Simulation summary

DFT-PBEsol predicts that orthorhombic InO4Sb (space group Cmmm) has a directionally averaged hole effective mass (harmonic mean) of 1.450 m_0.

DFT-PBEsol gives tetragonal Cd2HgMgTe4 (space group I-4) a directionally averaged hole effective mass (harmonic mean) of 0.164 m_0, a GH of 13.28 GPa, an aggregate Young's modulus Y (VRH) of 35.87 GPa, a C11 of 50.84 GPa, a C12 of 34.94 GPa and a C13 of 34.74 GPa.